DFT results

| Compound | Space group | Case | Functional | Remark | Result |
|---|---|---|---|---|---|
| In2TeSe | P-6m2 | - | SevenNet-0+D3(BJ) (machine-learned potential) | - | elastic constant C44 4.83 GPa; Poisson's ratio (Hill average) 0.352 |
| La₈As₃P₃N | R3̄m | neutral vacant phosphorus site, 30-atom supercell, elemental reference states | r2SCAN | - | formation energy 3.86 eV |
| AuGaS₂(112̄0) surface | R3̄m | film thickness 7.2 Å | HSE06 | - | electron affinity 3.65 eV |
| MnP-type RhSb(001) surface | - | film thickness 6.3 Å | vdW-DF3-opt1 | - | density of states within about 0.2 eV of the Fermi level 0.428 states/eV per atom |
| TiSnPt₂Se₈ | P3m1 | neutral vacant selenium site (site 1 of 8), periodic cell with 36 atoms | r2SCAN+D3(BJ) | - | mean outward shift of the defect site's first shell of neighbours 0.384 Å; largest shift of a host atom 0.403 Å |
| Sr3As2 | Immm | (010) surface, 8.9 Å film | PBEsol | - | electron affinity 2.94 eV |
| AlB2-type CrB2 | P6/mmm | (11-20) surface, 4.4 Å film | PBEsol | - | surface energy 2.93 J/m2 |
| Co₂Pd₂Ni₃ | Imm2 | - | r2SCAN | - | volume 12.0 Å³/atom |
| Li₃LuBr₆ | C2 | neutral vacant lutetium site, 50-atom supercell, elemental reference states | r2SCAN | - | formation energy 11.20 eV |
| Pd2NiAu | P4/mmm | Ag substituting for Au, 12.5% Ag | PBEsol | - | density of states within about 0.4 eV of the Fermi level 1.126 states/eV per atom; spin polarisation near the Fermi level -48.99 %; net spin moment of the cell 10.3 μB; largest spin moment on one atom 0.855 μB |
| triclinic bismuth tantalate | - | ruthenium on the tantalum site (site 1 of 2), 1 in every 4 substituted | HSE06 | - | substitution energy 7.61 eV |
| CsRbMgMnF₆ | Pmmm | - | PBEsol | - | magnetic moment 0.50 μB/atom |
| Mg₄Al₃GaS₁₀ | Cm | - | MACE-MPA-0+D3(BJ) (machine-learned potential) | - | bulk modulus 50 GPa |
| MgSc₂O(112̄0) surface | R3m | film thickness 4.8 Å | v2-sregTM | - | calculated band gap 0.00 eV |
| Ti₂VSi₃(010) surface | Amm2 | film thickness 5.6 Å | r2SCAN | - | work function 4.56 eV |
| NbSnS₃Se | P3m1 | phosphorus on the sulfur site (site 6 of 6), 1 in every 18 substituted | HISS | - | density of states within about 0.4 eV of the Fermi level 0.277 states/eV per atom |
| In₃LaY₂Ga₃ | Amm2 | - | r2SCAN | - | density 6.712 g/cm³; mean distance to the nearest neighbour 2.858 Å; lattice constant a 4.427 Å; lattice constant b 13.13 Å; lattice constant c 7.411 Å; mean distance from Y to its 11 nearest neighbours 3.281 Å |
| FrRuF₆(112̄0) surface | R3̄m | film thickness 4.1 Å | HISS | - | magnetic moment 0.38 μB/atom |
| ScAl₂N₃ | P6̄m2 | - | BEEF-vdW | - | calculated widest gap near the Fermi level 2.533 eV; calculated gap between filled and empty levels 2.533 eV |
| hexagonal zinc telluride | P6₃mc | germanium on the tellurium site, 1 in every 18 substituted | r2SCAN | - | lattice constant a 4.273 Å; lattice constant c 7.136 Å; mean distance from the doped site to its 4 nearest neighbours 2.461 Å; change in volume per atom -1.332 % |
| In₂PSb(010) surface | P2₁/m | film thickness 11.0 Å | HSE06 | - | work function 4.27 eV |
| La2NiSn4 | Amm2 | - | HSE06 | - | density of states within about 0.2 eV of the Fermi level 0.374 states/eV per atom |
| ScHf₃N₂ | P3̄m1 | neutral vacant nitrogen site (next to 4 Hf and 2 Sc), periodic cell with 36 atoms | r2SCAN | - | density of states within about 0.4 eV of the Fermi level 0.636 states/eV per atom |
| Pt₃Pd₂Zn₄(112̄0) surface | P3̄m1 | film thickness 4.3 Å | HSE06 | - | work function 4.83 eV |
| Rb₂AgCoCl₆(101̄0) surface | P3̄m1 | film thickness 5.9 Å | HSE06 | - | calculated smallest direct gap 2.652 eV |
| ScNiGa₅ | P4/mmm | neutral vacant nickel site, periodic cell with 28 atoms | EV93 | - | density of states within about 0.4 eV of the Fermi level 0.359 states/eV per atom |
| Ba₂RhIr₃Sn₄ | P4̄m2 | neutral rhodium-on-tin antisite (site 1 of 3), 30-atom supercell, elemental reference states | HSE06 | doubtful: it includes the strain energy of another functional's geometry | formation energy 1.62 eV |
| Ir₂Si(311) surface | Fm3̄m | film thickness 11.8 Å | r2SCAN+SOC | - | work function 4.87 eV |
| Rh₄Pt₅ | - | film with its surfaces parallel to the (110) planes, ≈12-Å-thick layer, film plane {100} in the underlying cubic frame, outermost Pt exchanged for Ir | MS1 | - | density of states within about 0.2 eV of the Fermi level 1.427 states/eV per atom |
| Sc5In3N8 | P4mm | S substituting for N (site 8 of 8), 3.12% S | SCAN+rVV10 | doubtful | net spin moment of the cell 0.112 μB; largest spin moment on one atom 0.025 μB |
| Ge₆SSeTe₄ | Pm | - | r2SCAN | - | lattice constant a 7.776 Å; lattice constant b 4.074 Å; lattice constant c 10.08 Å |
| W2STe3 | Pm | sheet, 1 layer | r2SCAN+D3(BJ) | - | cleavage energy 0.54 J/m2 |